Relaxed structures from a DFT study of B on Al's site at the Al core of the 90° Shockley partial in AlAs (F-43m)

They can include metastable forms and reference structures, such as a clean host or a free molecule. Learned potentials proposed many of the starting structures, and made any amorphous part.

The defect in the dipole's cell (Al287As288B, charge +1, net moment 1 μB), relaxed in r2SCAN:
576
Lattice="19.6482 -19.728 0.0167 22.0094 19.728 -0.0284 0 0 16.0645" pbc="T T T"
Al 22.737 -16.023 0.014
As 15.682 -13.556 0.013
As 22.632 -13.562 0.009
Al 18.01 -12.734 0.013
As 10.991 -10.267 0.026
As 17.979 -10.269 0.008
Al 20.303 -9.45 0.006
As 20.341 -6.986 0.005
As 27.23 -7.001 0.001
Al 22.66 -6.16 0.001
Al 29.54 -6.217 0.021
Al 8.627 -6.106 0.024
As 36.284 -3.8 -0.008
As 22.79 -3.694 -0.003
As 29.607 -3.748 0.017
As 8.544 -3.639 0.024
Al 3.824 -2.862 0.013
Al 18.21 -2.871 -0.002
Al 1.131 0.418 0.012
Al 7.951 0.416 0.02
As 35.479 2.832 0.011
As 21.192 2.875 -0.009
Al 23.522 3.716 -0.009
Al 37.806 3.709 -0.012
Al 16.676 3.756 -0.01
As 30.651 6.117 0.04
As 16.747 6.194 0.002
As 23.635 6.175 -0.003
Al 19.045 7.002 -0.004
Al 25.966 6.993 0.005
Al 32.99 6.971 0.007
As 19.066 9.452 0.004
As 26.005 9.458 0.001
Al 14.453 10.208 0.024
Al 21.367 10.284 -0.005
Al 28.333 10.288 0.014
As 21.328 12.743 -0.008
As 28.314 12.758 -0.002
Al 16.723 13.479 -0.004
Al 23.637 13.57 -0.01
As 23.522 16.03 -0.021
Al 18.892 16.828 -0.022
As 3.48 -0.41 0.063
Al 30.634 3.635 0.099
As 14.432 12.656 0.072
Al 31.925 -3.02 0.231
Al 13.984 0.6 0.239
As 32.482 -0.611 0.747
Al 11.621 0.604 1.239
As 12.241 -3.544 1.822
As 34.787 -0.618 1.752
Al 12.187 -6.039 1.941
As 28.845 -0.473 1.941
Al 24.365 0.429 1.934
As 10.96 2.917 1.885
Al 8.717 6.989 1.932
As 16.985 -16.842 2.016
Al 19.3 -16.015 2.021
As 19.177 -13.558 2.019
As 26.064 -13.527 1.991
Al 14.481 -12.76 2.023
Al 21.488 -12.736 2.017
As 14.476 -10.276 2.017
As 21.452 -10.276 2.013
As 28.341 -10.295 1.984
Al 30.651 -9.53 2.002
Al 9.83 -9.398 2.036
Al 16.815 -9.449 2.018
Al 23.758 -9.448 2.011
As 30.645 -7.095 2.012
As 16.857 -6.978 2.02
As 23.789 -6.99 2.008
As 9.846 -6.903 2.026
Al 19.195 -6.162 2.015
Al 26.098 -6.184 2.005
As 5.043 -3.667 2.028
As 19.329 -3.697 2.017
As 26.195 -3.721 1.999
Al 35.156 -3.051 2.018
Al 21.669 -2.861 2.003
Al 28.502 -2.933 2.015
Al 14.687 -2.82 1.977
As 22.012 -0.409 1.985
Al 17.538 0.412 2.024
Al 39.343 0.433 1.972
As 4.224 2.863 2.003
As 17.76 2.87 1.997
As 24.688 2.879 1.991
Al 34.201 3.587 2.023
Al 20.064 3.707 2.002
Al 27.057 3.683 2.002
Al 6.478 3.757 1.972
Al 13.221 3.79 1.952
As 34.15 6.084 2.006
As 13.291 6.224 1.995
As 20.175 6.165 2.004
As 27.139 6.152 2.009
Al 15.598 6.986 2.008
Al 22.485 7.002 2.005
As 15.612 9.429 2.028
As 22.523 9.463 2.005
As 29.517 9.451 2.023
Al 17.908 10.252 2.013
Al 24.841 10.292 2.007
As 17.872 12.706 2.015
As 24.817 12.757 2.001
Al 20.163 13.549 2.002
Al 27.139 13.596 2.006
As 20.048 16.008 1.989
Al 22.337 16.851 1.987
As 22.02 19.308 1.99
Al 32.936 -6.313 2.121
Al 7.369 -2.793 2.065
As 15.268 -0.428 2.055
Al 4.683 0.424 2.054
Al 29.486 6.964 2.051
As 7.08 -0.342 2.179
As 31.765 2.784 2.155
As 32.896 -3.875 2.266
Al 31.078 0.413 2.476
As 11.756 -0.384 3.597
Al 11.192 -2.759 3.908
As 38.136 -0.421 3.924
Al 27.696 0.416 3.899
Al 35.752 0.418 3.889
As 14.315 2.866 3.947
Al 9.854 3.787 3.91
As 9.857 6.229 3.944
As 20.451 -16.854 4.029
Al 22.75 -16.027 4.034
As 15.68 -13.561 4.028
As 22.634 -13.57 4.024
Al 18.009 -12.739 4.026
Al 24.93 -12.742 4.016
As 10.991 -10.272 4.037
As 17.981 -10.276 4.024
As 24.887 -10.291 4.015
Al 20.304 -9.456 4.022
Al 27.192 -9.502 3.997
Al 13.314 -9.393 4.013
As 27.189 -7.061 4.009
As 20.342 -6.993 4.019
As 13.333 -6.898 3.985
Al 29.503 -6.343 4.019
Al 22.66 -6.164 4.016
Al 15.695 -6.125 4.024
Al 8.686 -6.014 4.037
As 29.494 -3.922 4.005
As 36.292 -3.772 4.048
As 15.796 -3.656 4.027
As 22.784 -3.702 4.011
As 8.718 -3.499 4.042
Al 3.811 -2.872 4.03
Al 18.18 -2.857 4.019
Al 25.103 -2.879 4.005
As 3.496 -0.416 4.034
As 25.39 -0.421 3.979
Al 1.161 0.423 4.008
Al 14.047 0.4 3.987
Al 20.908 0.423 4.026
As 28.209 2.84 4.033
As 21.196 2.875 4.01
As 35.459 2.86 4.01
As 7.562 3.004 4
Al 16.613 3.691 3.992
Al 23.529 3.711 4.003
Al 37.803 3.704 3.991
As 16.719 6.147 4.013
As 23.644 6.175 4.009
Al 12.152 7.017 3.993
Al 19.023 6.974 4.01
Al 25.975 7.002 4.014
Al 32.991 6.963 4.02
As 19.056 9.43 4.016
As 12.151 9.452 4.011
As 26.022 9.474 4.013
Al 14.466 10.207 4.043
Al 21.358 10.271 4.013
Al 28.354 10.32 4.023
As 21.323 12.732 4.009
As 28.363 12.807 4.01
Al 16.727 13.498 4.032
Al 23.63 13.562 4.007
As 23.513 16.021 3.996
Al 18.891 16.851 3.988
As 18.562 -0.413 4.075
As 30.647 6.112 4.083
As 14.452 12.642 4.089
Al 30.62 3.629 4.151
Al 31.704 -3.046 4.268
Al 8.053 0.61 4.294
As 31.187 -0.626 4.803
Al 10.394 0.634 5.346
As 28.873 -0.622 5.778
As 34.813 -0.481 5.926
Al 39.326 0.423 5.943
As 10.973 2.96 5.904
Al 13.249 3.75 5.941
As 16.968 -16.851 6.029
Al 19.291 -16.026 6.037
As 19.171 -13.566 6.036
As 26.068 -13.525 6.039
Al 14.512 -12.713 6.034
Al 21.486 -12.747 6.035
As 21.447 -10.287 6.03
As 28.341 -10.274 6.011
As 14.486 -10.237 6.024
Al 23.755 -9.464 6.024
Al 30.65 -9.503 6.038
Al 9.828 -9.403 6.045
Al 16.825 -9.437 6.029
As 30.645 -7.065 6.05
As 16.863 -6.973 6.023
As 23.777 -7.008 6.024
As 9.841 -6.909 6.043
Al 19.201 -6.16 6.026
Al 26.088 -6.221 6.021
Al 12.186 -6.064 6.018
As 26.159 -3.767 6.02
As 5.023 -3.698 6.031
As 19.331 -3.7 6.021
As 12.241 -3.574 6.01
Al 28.468 -3.043 6.004
Al 21.672 -2.866 6.021
Al 35.132 -2.946 6.037
Al 7.338 -2.82 6.037
As 22.011 -0.416 6.035
Al 24.338 0.44 6.007
As 4.229 2.871 6.032
As 17.72 2.865 6.013
As 24.669 2.887 6.019
Al 20.046 3.695 6.013
Al 27.025 3.705 6.019
Al 6.494 3.757 6.032
As 13.29 6.192 5.992
As 20.164 6.155 6.019
As 27.128 6.169 6.029
As 34.197 6.165 6.027
Al 8.715 7.011 5.965
Al 15.594 6.977 6.02
Al 22.48 6.99 6.017
As 15.612 9.421 6.049
As 22.519 9.452 6.02
As 29.509 9.465 6.038
Al 17.912 10.24 6.025
Al 24.837 10.279 6.02
As 17.884 12.69 6.028
As 24.808 12.742 6.014
Al 20.167 13.555 6.016
Al 27.128 13.573 6.013
As 20.052 16.02 5.999
Al 22.343 16.86 6.004
As 22.04 19.321 5.987
Al 32.946 -6.3 6.108
Al 14.648 -2.821 6.053
As 14.948 -0.363 6.142
Al 4.526 0.414 6.093
Al 17.358 0.422 6.059
Al 34.279 3.699 6.053
Al 29.472 6.986 6.067
As 32.913 -3.859 6.196
As 6.816 -0.414 6.163
As 31.945 2.835 6.174
Al 32.598 0.455 6.487
As 10.399 -0.362 7.708
Al 10.871 -2.788 7.949
Al 27.937 0.42 7.913
Al 35.971 0.399 7.887
Al 9.871 3.795 7.909
As 20.451 -16.854 8.048
As 15.681 -13.553 8.043
As 22.641 -13.565 8.044
Al 18.01 -12.733 8.043
Al 24.93 -12.71 8.04
As 17.979 -10.269 8.039
As 24.903 -10.259 8.035
Al 20.303 -9.451 8.037
Al 27.212 -9.461 8.023
Al 13.319 -9.412 8.04
As 20.342 -6.988 8.035
As 27.233 -7.006 8.032
As 13.353 -6.928 8.024
Al 22.662 -6.163 8.032
Al 15.711 -6.149 8.035
As 29.608 -3.751 8.049
As 36.285 -3.796 8.025
As 15.835 -3.687 8.03
As 22.792 -3.698 8.029
Al 18.199 -2.874 8.033
Al 25.116 -2.868 8.021
As 18.515 -0.424 8.04
As 25.551 -0.419 7.951
As 38.276 -0.433 7.975
Al 20.858 0.423 8.021
As 35.478 2.833 8.043
As 7.64 2.878 8.014
As 21.176 2.873 8.025
As 28.24 2.86 8.003
As 14.334 3.016 8.009
Al 16.658 3.739 8.025
Al 23.513 3.714 8.024
Al 37.805 3.711 8.019
As 9.855 6.228 7.973
As 16.734 6.182 8.033
As 23.629 6.173 8.031
Al 12.161 6.993 8.002
Al 19.038 6.993 8.029
Al 25.962 6.992 8.038
Al 32.989 6.974 8.038
As 12.158 9.428 8.018
As 19.064 9.446 8.037
As 26.003 9.457 8.034
Al 21.367 10.281 8.028
Al 28.331 10.287 8.047
As 21.331 12.743 8.025
As 28.312 12.757 8.031
Al 16.726 13.483 8.029
Al 23.64 13.572 8.024
As 23.531 16.033 8.013
Al 18.893 16.83 8.011
Al 22.751 -16.027 8.054
As 10.989 -10.263 8.058
Al 29.542 -6.22 8.053
Al 8.623 -6.11 8.054
As 8.545 -3.643 8.061
Al 3.835 -2.856 8.052
As 3.5 -0.405 8.143
Al 1.144 0.42 8.063
Al 8.022 0.419 8.122
Al 30.635 3.635 8.131
As 30.651 6.118 8.072
Al 14.461 10.22 8.057
As 14.435 12.665 8.105
Al 14.004 0.624 8.212
Al 31.926 -3.021 8.263
As 32.482 -0.611 8.777
Al 11.454 0.659 9.67
As 34.786 -0.618 9.783
As 12.228 -3.528 9.945
As 10.949 3.017 9.946
As 16.984 -16.841 10.046
As 19.177 -13.556 10.049
As 26.075 -13.542 10.034
Al 21.488 -12.736 10.046
As 14.475 -10.274 10.046
As 21.453 -10.277 10.042
As 28.341 -10.281 10.029
Al 30.655 -9.527 10.041
Al 16.814 -9.45 10.049
Al 23.76 -9.449 10.042
As 30.646 -7.093 10.047
As 23.791 -6.992 10.039
Al 19.196 -6.164 10.044
Al 26.101 -6.187 10.036
Al 12.18 -6.039 10.012
As 19.329 -3.7 10.045
As 26.198 -3.724 10.03
Al 21.67 -2.864 10.032
Al 28.504 -2.935 10.047
Al 14.669 -2.848 10.022
As 28.849 -0.475 9.973
As 22.003 -0.412 10.012
Al 24.36 0.428 9.962
Al 39.333 0.434 10.002
As 4.252 2.864 10.042
As 17.732 2.867 10.037
As 24.686 2.877 10.02
Al 6.515 3.736 10.015
Al 20.05 3.702 10.035
Al 27.056 3.682 10.033
Al 13.233 3.821 10.026
As 34.15 6.085 10.037
As 13.292 6.246 10.034
As 20.165 6.16 10.04
As 27.138 6.151 10.04
Al 8.714 7.007 9.99
Al 15.604 6.991 10.045
Al 22.479 7 10.039
As 22.522 9.463 10.039
Al 17.911 10.253 10.046
Al 24.842 10.296 10.04
As 17.873 12.707 10.047
As 24.823 12.764 10.035
Al 20.164 13.548 10.034
Al 27.147 13.608 10.041
As 20.048 16.008 10.02
Al 22.337 16.851 10.018
As 22.006 19.305 10.019
Al 19.3 -16.013 10.052
Al 14.48 -12.759 10.053
Al 9.829 -9.399 10.07
As 16.857 -6.978 10.05
As 9.841 -6.903 10.062
As 5.062 -3.649 10.064
Al 35.155 -3.05 10.05
Al 7.388 -2.755 10.108
As 15.092 -0.418 10.13
Al 4.751 0.43 10.125
Al 17.44 0.417 10.064
Al 34.201 3.587 10.054
Al 29.485 6.964 10.083
As 15.614 9.432 10.062
As 29.516 9.451 10.056
Al 32.937 -6.311 10.156
As 31.765 2.783 10.187
As 32.895 -3.873 10.299
As 7.195 -0.293 10.317
Al 31.081 0.412 10.509
Al 27.698 0.416 11.927
Al 35.747 0.418 11.92
Al 24.928 -12.74 12.047
As 24.886 -10.29 12.047
Al 27.189 -9.496 12.039
Al 13.317 -9.403 12.048
As 27.187 -7.056 12.045
As 20.345 -6.995 12.048
As 13.34 -6.91 12.03
Al 22.661 -6.164 12.045
As 29.494 -3.921 12.039
As 22.786 -3.704 12.039
Al 18.184 -2.863 12.049
Al 25.105 -2.88 12.034
Al 11.135 -2.716 12.016
As 3.476 -0.416 12.043
As 25.393 -0.423 12.003
As 38.128 -0.423 11.953
As 11.574 -0.254 12.013
Al 1.147 0.425 12.027
Al 20.886 0.422 12.041
As 14.31 2.874 12.005
As 21.192 2.873 12.036
As 35.457 2.86 12.042
Al 16.614 3.693 12.047
Al 23.527 3.71 12.03
Al 37.801 3.702 12.02
Al 9.859 3.811 12.009
As 9.862 6.242 12.002
As 23.642 6.173 12.04
Al 12.158 7.016 12.049
Al 19.019 6.973 12.048
Al 25.974 7.001 12.045
As 19.053 9.428 12.05
As 26.021 9.474 12.045
Al 21.356 10.27 12.047
As 21.322 12.73 12.042
As 28.361 12.806 12.045
Al 23.63 13.562 12.039
As 23.512 16.02 12.027
Al 18.889 16.85 12.018
As 20.453 -16.851 12.056
Al 22.753 -16.021 12.059
As 15.679 -13.564 12.056
As 22.632 -13.566 12.054
Al 18.008 -12.74 12.055
As 10.991 -10.274 12.07
As 17.981 -10.277 12.052
Al 20.304 -9.457 12.051
Al 29.503 -6.342 12.054
Al 15.701 -6.128 12.056
Al 8.684 -6.022 12.078
As 36.291 -3.774 12.081
As 15.802 -3.658 12.06
As 8.7 -3.511 12.091
Al 3.809 -2.868 12.06
As 18.525 -0.414 12.085
Al 13.97 0.432 12.147
As 28.209 2.84 12.063
As 7.593 2.984 12.056
As 16.712 6.146 12.052
As 30.647 6.111 12.115
Al 32.991 6.961 12.053
As 12.153 9.45 12.05
Al 14.466 10.205 12.079
Al 28.353 10.319 12.056
As 14.452 12.64 12.123
Al 16.726 13.496 12.064
Al 30.621 3.628 12.183
Al 31.704 -3.046 12.302
Al 8.297 0.666 12.522
As 31.187 -0.626 12.836
B 10.318 0.688 13.462
As 28.873 -0.62 13.81
As 10.905 2.714 13.909
As 28.339 -10.273 14.05
As 19.338 -3.702 14.048
As 12.261 -3.578 14.038
Al 28.467 -3.041 14.036
Al 21.675 -2.866 14.049
As 34.813 -0.482 13.96
As 22.013 -0.416 14.043
Al 24.339 0.44 14.027
Al 39.318 0.422 13.97
As 17.739 2.862 14.049
As 24.67 2.888 14.046
Al 13.19 3.644 14.021
Al 20.056 3.695 14.045
Al 27.026 3.705 14.048
As 13.255 6.115 14.034
Al 8.71 7.013 14.017
Al 22.483 6.991 14.049
As 24.806 12.741 14.046
Al 20.161 13.549 14.047
Al 27.126 13.573 14.048
As 20.046 16.014 14.03
Al 22.337 16.857 14.032
As 22.027 19.317 14.006
As 16.965 -16.852 14.058
Al 19.287 -16.025 14.064
As 19.168 -13.565 14.066
As 26.061 -13.519 14.069
Al 14.515 -12.721 14.065
Al 21.481 -12.745 14.064
As 21.444 -10.285 14.062
As 14.492 -10.25 14.053
Al 23.751 -9.459 14.054
Al 30.648 -9.504 14.075
Al 9.83 -9.406 14.08
Al 16.828 -9.441 14.059
As 30.644 -7.066 14.084
As 16.87 -6.977 14.052
As 23.775 -7.005 14.056
As 9.845 -6.912 14.079
Al 32.946 -6.302 14.142
Al 19.205 -6.162 14.055
Al 26.085 -6.216 14.055
Al 12.19 -6.068 14.056
As 26.157 -3.763 14.053
As 5.014 -3.7 14.062
Al 35.131 -2.947 14.07
Al 7.324 -2.813 14.078
Al 14.668 -2.804 14.09
As 6.788 -0.411 14.126
Al 4.51 0.427 14.079
Al 17.369 0.418 14.099
As 4.223 2.883 14.056
Al 34.278 3.697 14.085
Al 6.492 3.764 14.067
As 20.169 6.156 14.052
As 27.129 6.169 14.059
As 34.198 6.162 14.06
Al 15.563 6.939 14.063
Al 29.473 6.985 14.098
As 15.597 9.393 14.083
As 22.519 9.452 14.052
As 29.511 9.465 14.07
Al 17.899 10.225 14.059
Al 24.838 10.279 14.053
As 17.877 12.679 14.06
As 32.913 -3.861 14.229
As 14.989 -0.357 14.213
As 31.945 2.834 14.206
Al 32.598 0.455 14.521
As 10.222 -0.303 15.432
Al 10.841 -2.709 15.89
Al 27.933 0.421 15.945
Al 35.973 0.398 15.921
Al 9.869 3.703 15.932
As 13.368 -6.951 16.043
As 25.546 -0.416 15.98
As 38.28 -0.434 16.011
Al 20.892 0.424 16.042
As 28.238 2.861 16.035
As 14.394 2.998 16.038
As 9.856 6.16 15.988
Al 12.148 6.968 16.034
As 12.152 9.408 16.048
As 20.44 -16.856 16.075
Al 24.919 -12.7 16.065
As 24.897 -10.251 16.065
Al 27.208 -9.455 16.056
Al 13.325 -9.426 16.067
Al 15.719 -6.15 16.063
As 15.85 -3.692 16.058
Al 25.114 -2.864 16.054
As 18.573 -0.428 16.051
As 7.601 2.877 16.051
